Within r²SCAN on HSE06 geometries, the F_O-Ti_Hf complex in ferroelectric orthorhombic HfO2 (charge -1, spin 1, on the O site with 3 Hf at a mean 2.10 Å, about C1 symmetry, nucleus: O with 3 Hf at 2.10 to 2.16 Å and 1 Ti at 2.19 Å, 2.19 Å from the atom with the most spin) (remark: the electron may be partly the host's own) is found to have a Voronoi spin population of the atom of 0.039 electrons.